| Crystal | Symmetry | Method | Remark | Computed band gap [eV] |
|---|---|---|---|---|
| trigonal Br6IrKLi | P-31c | hybrid DFT (HSE06) | - | 1.01 |
| tetragonal As4Cu3La2Rh | P-4m2 | hybrid DFT (HSE06) | - | 0.00 |
| RuNbO4 | I41md | hybrid DFT (HSE06) | - | 1.24 |
| monoclinic C4H4ClN3 | P2_1/c | r²SCAN+rVV10 | - | 2.57 |
| monoclinic AgCl5CsSc | C2/c | hybrid DFT (HSE06) | - | 4.15 |
| orthorhombic AgAuBaSe2 | Cmme | r²SCAN+rVV10 | - | 0.91 |
| trigonal Cl6KNbRb | P-31c | hybrid DFT (HSE06) | - | 1.65 |
| BaMn(PO4)2 | P-3 | hybrid DFT (HSE06) | - | 3.60 |
| monoclinic Na2S4TiY | P2/m | hybrid DFT (HSE06) | - | 1.66 |
| Sr4Ag2Mn3O8Se2 | I4/mmm | hybrid DFT (HSE06) | - | 0.00 |
| MnGeOSe | P4/nmm | r²SCAN+rVV10 | - | 0.76 |
| CuScTe2 | P2/m | hybrid DFT (HSE06) | - | 0.44 |
| tetragonal LaP4Ru4 | P4/mmm | DFT (r2SCAN) | - | 0.00 |
| monoclinic HoPm2Se6Tl3 | C2/m | hybrid DFT (HSE06) | 4f levels left out | 1.67 |
| orthorhombic Br7Cu4Rb | Pmn2_1 | hybrid DFT (HSE06) | - | 0.08 |
| rhombohedral CsCu3K2P2 | R-3m | hybrid DFT (HSE06) | - | 1.94 |